DFT results

formula  space group  case  method  remark  result
trigonal SeSn$_3$Te$_2$  P3m1, No. 156  -  r²SCAN+rVV10  -  volume 30.1 Å³/atom
ZrNbS4  P-3m1  -  r²SCAN+rVV10  -  ratio of the second-greatest to the greatest of the three principal plasma energies 1; share of sunlight that a flat surface absorbs 66 %; transmittance of daylight through a film 10 nm thick 34 %; plasmonic quality −ε1/ε2 at 1550 nm 0.00; reflectance at 1550 nm 46 %; contrast of the reflectance between polarisations at 1550 nm 28 points
triclinic Cr$_2$O$_5$Si  P$\bar{1}$, No. 2  (1 $\bar{1}$ 0)-oriented surface  r2SCAN meta-GGA  -  surface energy 1.63 J/m2
orthorhombic DyScSe$_3$  Pnma, No. 62  -  r²SCANh  4f moments left out  net magnetic moment 0.00 μB/atom
cubic AsSc$_3$Se$_3$  I4$_1$32, No. 214  (1 0 0)-oriented surface  r²SCAN+rVV10  -  ionization energy 5.13 eV
tetragonal Al$_3$Ni$_2$Si  P$\bar{4}$m2, No. 115  -  r2SCAN meta-GGA  -  shear modulus 65 GPa; Young's modulus 168 GPa
hexagonal Mo$_3$O$_8$Zn$_2$  P6$_3$mc, No. 186  -  derived from AMSET without the carriers' screening of phonons (r²SCAN's bands fitted to HSE06's, with spin-orbit coupling), and from the phonons' Boltzmann equation (r²SCAN+U)  -  peak figure of merit with electrons at 900 K for the lattice scaled from 300 K 0.030
tetragonal SiC$_2$ (silicon dicarbide)  P4$_2$/mmc, No. 131  (1 0 0)-oriented surface  r2SCAN meta-GGA  -  surface energy 1.27 J/m2
monoclinic Hf$_3$Ni$_3$ScTe$_8$Tl  Cm, No. 8  -  an optimally tuned hybrid (PBE-based)  -  tuned share of exact exchange at short range 32.0 %; spread of the Wannier function that it's tuned on 3.17 Å²
monoclinic Au$_3$BaBi$_4$LaTh  Cc, No. 9  -  r2SCAN meta-GGA  -  calculated least direct gap 0.59 eV
cubic Ba$_3$BiO  Pm$\bar{3}$m, No. 221  -  the bands' velocities (r²SCAN, with PBEsol's spin-orbit correction)  -  plasma energy in r2SCAN, with any correction for spin-orbit coupling 3.32 eV
GeNb9O9Cl20F  Cm  -  r²SCAN+D4  -  formation energy -2.05 eV/atom
CuSbTe2  R-3m  -  r2SCAN meta-GGA  -  density 6.34 g/cm³; cohesive energy 2.82 eV/atom
SiTe  Cmc21  -  r²SCAN+D4  -  calculated least direct gap 0.74 eV
tetragonal Cs$_4$Se$_4$V  P4$_2$/nmc, No. 137  (2 2 1)-oriented surface  r2SCAN meta-GGA  perhaps lowered by a distortion  surface energy 0.21 J/m2
orthorhombic BiFe$_2$GdO$_6$  Pmn2$_1$, No. 31  -  HSEsol  the magnetic order is undecided  net magnetic moment 0.00 μB/atom